| Crystal | Symmetry | Theory | Result |
|---|---|---|---|
| hexagonal PdCrS2 | P63/mmc | r²SCAN | largest sphere-integrated spin magnetic moment 2.05 μB |
| rhombohedral Bi2ZnCoO6 | R3 | r2SCAN+U | largest sphere-integrated spin magnetic moment 0.16 μB |
| trigonal NiTiWO6 | P-31c | r2SCAN+U | largest sphere-integrated spin magnetic moment 1.74 μB; splitting between spin-up and spin-down bands averaged over the top 1 eV of filled states 0.014 eV; mean spin-splitting energy over the first 1 eV of the unoccupied bands 0.011 eV; energy change from the most favourable altermagnetic order to the most favourable competing order 1.1 meV per magnetic atom |
| rhombohedral Sc4CoPd2 | R-3m | r²SCAN | largest sphere-integrated spin magnetic moment 1.20 μB |
| triclinic CuAuF4 | P-1 | r²SCAN | largest sphere-integrated spin magnetic moment 0.70 μB; energy change from the most favourable altermagnetic order to the most favourable competing order -35 meV per magnetic atom |
| orthorhombic ZnMnSnO4 | Imma | r2SCAN+U | largest sphere-integrated spin magnetic moment 4.22 μB; energy change from the most favourable altermagnetic order to the most favourable competing order -3.8 meV per magnetic atom |
| AgPdPtO4 | Imma | r²SCAN | largest sphere-integrated spin magnetic moment 0.51 μB; energy change from the most favourable altermagnetic order to the most favourable competing order -12 meV per magnetic atom |
| monoclinic Cs2Pu2O7 | C2/m | r2SCAN+U | largest sphere-integrated spin magnetic moment 1.75 μB |
| triclinic Cr3Ni2Rh6 | P-1 | r²SCAN | largest sphere-integrated spin magnetic moment 2.78 μB |
| rhombohedral FrAmPo2 | R-3m | r2SCAN+rVV10 | largest sphere-integrated spin magnetic moment 6.34 μB |
| orthorhombic Mg14CrZn | Amm2 | r²SCAN | largest sphere-integrated spin magnetic moment 4.03 μB |
| hexagonal WCrRh6 | P-6m2 | r²SCAN | largest sphere-integrated spin magnetic moment 2.67 μB |
| rhombohedral Li2ScPuO6 | R3 | r2SCAN+U | largest sphere-integrated spin magnetic moment 1.25 μB |
| Sr4Fe3IrSi4 | Pm | r2SCAN+rVV10 | largest sphere-integrated spin magnetic moment 2.45 μB |
| tetragonal Mg2CoNi2Zn5 | P4/mbm | r²SCAN | largest sphere-integrated spin magnetic moment 1.74 μB; energy change from the most favourable altermagnetic order to the most favourable competing order -12 meV per magnetic atom |
| monoclinic MoSCl3 | C2/c | r2SCAN+U+rVV10 | largest sphere-integrated spin magnetic moment 1.39 μB; energy change from the most favourable altermagnetic order to the most favourable competing order -1.5 meV per magnetic atom |
| Ba2Ir3O10 | C2/m | r²SCAN | largest sphere-integrated spin magnetic moment 0.83 μB |
| orthorhombic ScFe4Ge6 | Fmm2 | r²SCAN | largest sphere-integrated spin magnetic moment 1.24 μB; energy change from the most favourable altermagnetic order to the most favourable competing order -2.0 meV per magnetic atom |
| BaMn(SO4)2 | C2/m | r2SCAN+U | largest sphere-integrated spin magnetic moment 4.24 μB |
| tetragonal VBe12 | I4/mmm | r²SCAN | largest sphere-integrated spin magnetic moment 0.81 μB |
| monoclinic Cs2NpSe3 | C2/m | r2SCAN+rVV10 | largest sphere-integrated spin magnetic moment 3.09 μB |
| orthorhombic Fe3Ni3Ga2 | Pmmm | r²SCAN | largest sphere-integrated spin magnetic moment 2.92 μB |
| tetragonal CrRh2Pd | P4/mmm | r²SCAN | largest sphere-integrated spin magnetic moment 2.53 μB |
| cubic TiCoRuSn | F-43m | r²SCAN | largest sphere-integrated spin magnetic moment 1.44 μB |